First-principles data

Formula; Space group; Case; Theory; Remark; γ_surf [J m-2]
Fe2Pt2Ni3; I4/mmm; (001) surface, 12.4 Å film; r2SCAN meta-GGA; doubtful: it includes the strain energy of another functional's geometry; 2.52